Simulation summary

| crystal | space group | system | method | remark | result |
|---|---|---|---|---|---|
| AuNa2Sb | Cmcm, orthorhombic | electrons in the conduction band | r2SCAN with spin–orbit coupling | The undoped crystal's own electrons and holes change the coefficient by 10 μV/K or more up to 10¹⁸ per cm³ at 600 K and up to 10¹⁹ at 900 K, and the second set's often at heavier doping and lower temperature too. Those values hang on the gap, and on giving electrons and holes the same relaxation time. r2SCAN usually makes a gap too narrow. HSE06 gives these bands a gap of 0.53 eV | maximum power factor divided by relaxation time at 300 K with a Seebeck coefficient magnitude of at least 100 μV/K 5.9 ×10¹⁰ W/(m K² s); maximum power factor divided by relaxation time at 600 K with a Seebeck coefficient magnitude of at least 100 μV/K 21 ×10¹⁰ W/(m K² s); maximum power factor divided by relaxation time at 900 K with a Seebeck coefficient magnitude of at least 100 μV/K 44 ×10¹⁰ W/(m K² s) |
| Ag2BaGeSeS3 | Cm, monoclinic | electrons in the conduction band | HSE06 with spin–orbit coupling | - | maximum power factor divided by relaxation time at 600 K with a Seebeck coefficient magnitude of at least 100 μV/K 5.5 ×10¹⁰ W/(m K² s); maximum power factor divided by relaxation time at 900 K with a Seebeck coefficient magnitude of at least 100 μV/K 11 ×10¹⁰ W/(m K² s) |